DFT (r2SCAN) gives Nb on Hf's site next to Si on Hf's site in monoclinic HfO2 (P21/c) (net spin 0 μB at charge +1 and 1 μB at charge 0) (remark: the host also self-traps holes; such energies were too low in their lab check) a vertical emission energy for radiative hole capture at charge state 0 of 2.59 eV and a vertical absorption energy for exciting a valence band electron to the defect at charge +1 of 4.22 eV.
DD-r2SCAN predicts that a B dopant on a Si site complexed with Cu in an interstitial position in α-quartz silica (#154) (net spin 1 μB at charge -1 and 0 μB at charge -2, in a metastable form at charge -1) (remark: it has rearranged away from the named sites; one charge is never the lowest (negative U); such values missed their lab check) has a vertical optical emission energy, conduction band to defect, charge -1 before capture of 2.65 eV, a vertical photoionization energy for electron emission from charge state -2 of 5.01 eV, a vertical emission energy for radiative hole capture at charge state -2 of 5.57 eV and a vertical absorption energy for exciting a valence band electron to the defect at charge -1 of 7.93 eV.